DFT results

| formula | space group | case | theory | remark | result |
|---|---|---|---|---|---|
| Y₂B₂O₄SeS | Cm, no. 8 | - | GGA-PBEsol | - | calculated band gap 2.48 eV |
| MgZn3Zr4Bi4 | I4mm | - | PET-OMAD-S (machine-learned potential) | - | transverse speed of sound in a polycrystal 1.861 km/s; elastic Debye temperature 218.8 K |
| AuBr | C2/m | on the lattice of AuI | DD-RSH-CAM | - | calculated smallest direct gap 3.099 eV |
| ordered In₀.₇₅Al₀.₂₅P₀.₇₅Sb₀.₂₅ | Cm, no. 8 | - | SevenNet-l3i5 (machine-learned potential) | - | elastic Debye temperature 274.1 K |
| Ge₄Si₃C | Pm, no. 6 | -1.2% biaxial strain in the (100) plane | r²SCAN | - | lattice constant a 6.516 Å; lattice constant b 3.687 Å; lattice constant c 6.446 Å; density 4.386 g/cm³; mean distance to the nearest neighbour 2.181 Å; shortest distance from Si to its first shell of neighbours 1.989 Å |
| Pb₂Sn₂ZnTe₅ | P3m1, no. 156 | - | HSE | - | calculated smallest direct gap 1.002 eV; hole mass (harmonic mean over directions) 1.288 m_e |
| TiRu₅ | Cmmm, no. 65 | - | r²SCAN | without LO-TO splitting | highest zone-center phonon 249 cm-1 |
| LaHf₂Al₄ | I4/mmm, no. 139 | - | MACE-MPA-0 (machine-learned potential) | - | formation energy -0.40 eV/atom |